Simulation summary

Calculations on one additional N atom incorporated in an amorphous Ti35Si22N43 matrix (in one cell, at the highest saddle of the easiest endless path, with nearby atoms Si 1.74, Ti 2.12, Ti 2.19, Ti 2.26, Ti 2.46 Å away, without zero-point energy) with RPBE on rescaled r2SCAN geometries (remark: not checked against measurements; exchange with the host's own atoms wasn't searched, and may be easier; for H in metallic glasses such barriers are mostly above the measured ones; a learned potential made the glass) yield an energy barrier to permeation per permeating atom measured from gas-phase N2 of 0.42 eV and a diffusion activation energy ED of 2.20 eV.

With RPBE on rescaled r2SCAN geometries, we obtain for an extra O atom in amorphous Ti35Al15N50 (in one cell, at the highest saddle of the easiest endless path, with nearby atoms Al 1.75, Al 1.81, Al 1.93, Al 2.18 Å away, without zero-point energy) (remark: not checked against measurements; the glass itself settled at a saddle, which makes this unsure; one hop may have a higher saddle; for H in metallic glasses such barriers are mostly above the measured ones; a learned potential made the glass) an Ea per atom for permeation from triplet O2(g) of -1.75 eV and a diffusion activation energy ED of 2.77 eV.

With DFT (r2SCAN), we obtain for one additional C atom incorporated in an amorphous W64B20N16 matrix (in one cell, at the highest saddle of the easiest endless path, with nearby atoms B 1.68, W 2.02, W 2.08, W 2.22, W 2.35 Å away, without zero-point energy) (remark: not checked against measurements; for H in metallic glasses such barriers are mostly above the measured ones; a learned potential made the glass) an activation energy of permeation per atom, from diamond of 2.60 eV.

With DFT (r2SCAN), we obtain for an extra B atom in amorphous Ta36Si14N50 (in one cell, at the highest saddle of the easiest endless path, with nearby atoms N 1.87, Si 1.96, Ta 2.07, Ta 2.11, Ta 2.19 Å away, without zero-point energy) (remark: not checked against measurements; for H in metallic glasses such barriers are mostly above the measured ones; a learned potential made the glass) an activation energy of permeation per atom, relative to α-rhombohedral B of 2.06 eV and a diffusion activation energy ED of 2.18 eV.